Simulation summary

r2SCAN gives tetragonal Pd17In4Se4 (I4/m) an occupation n_4d per Pd atom of 9.3, a centre of gravity of the occupied Pd 4d states with respect to the Fermi energy of -2.76 eV, an occupation n_5s per In atom of 1.1, a centre of gravity of the occupied In 5s states with respect to the Fermi energy of -6.10 eV, an occupation n_5p per In atom of 1.9 and a centre of gravity of the occupied In 5p states with respect to the Fermi energy of -3.72 eV.

r2SCAN predicts that orthorhombic ZrAgZnIn (Pmmm) has an occupation n_4d per Zr atom of 3.4, a centre of gravity of the occupied Zr 4d states with respect to the Fermi energy of -1.53 eV, an occupation n_4d per Ag atom of 9.7, a centre of gravity of the occupied Ag 4d states with respect to the Fermi energy of -4.92 eV, an occupation n_3d per Zn atom of 10 and a centre of gravity of the occupied Zn 3d states with respect to the Fermi energy of -7.07 eV.

r2SCAN+U gives Cr3(PO4)2 (P21/c) an occupation n_3d per Cr atom of 4.4, a centre of gravity of the occupied Cr 3d states with respect to the top of the valence band of -1.75 eV, an occupation n_3p per P atom of 1.1, a centre of gravity of the occupied P 3p states with respect to the top of the valence band of -7.82 eV, an occupation n_2p per O atom of 5.1 and a centre of gravity of the occupied O 2p states with respect to the top of the valence band of -5.63 eV.

r2SCAN+U+rVV10 gives monoclinic Rb3TiBr6 (P21/c) an occupation n_4p per Rb atom of 6.0, a centre of gravity of the occupied Rb 4p states with respect to the top of the valence band of -10.09 eV, an occupation n_3d per Ti atom of 2.4, a centre of gravity of the occupied Ti 3d states with respect to the top of the valence band of -2.04 eV, an occupation n_4p per Br atom of 5.6 and a centre of gravity of the occupied Br 4p states with respect to the top of the valence band of -2.11 eV.